* IrPd3Ni (Cm, monoclinic): DFT (LDA) magnetic moment 0.00 μB/atom
* Mg5MnPt6 (Immm, orthorhombic): HSE12 (remark: not the ground state) magnetic moment 0.40 μB/atom
* ordered MnIn0.2Al0.8 (P4/mmm, tetragonal): MS0 magnetic moment 1.24 μB/atom
* bcc Fe, uniaxially strained by -1.6% along [111]: WC magnetic moment 2.06 μB/atom; vs expt.: unstrained Fe (Im-3m): saturation moment per atom 2.22 μB (bulk)
* Sr2HfNiO6 (P4/mmm, tetragonal), P4/mmm ordering, 33% unlike pairs: PBEsol+SOC (remark: doubtful) magnetic moment 0.07 μB/atom
* paramontroseite VO2 (Pnma, orthorhombic): vdW-DF-C09 magnetic moment 0.33 μB/atom
* H4MnNBr3 (P63): DFT-HSE06 (remark: not the ground state) magnetic moment 0.56 μB/atom
* MnBiNO (P4/nmm, tetragonal), at 12 gigapascals: BLYP magnetic moment 0.52 μB/atom
* OsF6 (R-3): PBEsol+SOC magnetic moment 0.26 μB/atom
* TiCrIrZn (F-43m, cubic), uniaxially strained by -2% along [001]: DFT-PBEsol magnetic moment 0.73 μB/atom
* CoNiB (Aem2, orthorhombic), biaxially strained by +0.75% in the (100) plane: DFT-PBEsol (remark: doubtful) magnetic moment 0.17 μB/atom
* NiSnCl6 (R-3, rhombohedral): DFT-HSE06 magnetic moment 0.25 μB/atom
* Ti2Cu3 (I4/mmm): vdW-DF-C09 magnetic moment 0.09 μB/atom
* VZrS2Se2 (P-3m1, trigonal), at 1 gigapascals: DFT (LDA) magnetic moment 0.14 μB/atom
* MgFe3O4 (Pm-3m, cubic), 120° spin structure: DFT-PBEsol magnetic moment 0.00 μB/atom
* CaReF6 (R-3, rhombohedral), uniaxially strained by -0.8% along [0001]: B1WC magnetic moment 0.38 μB/atom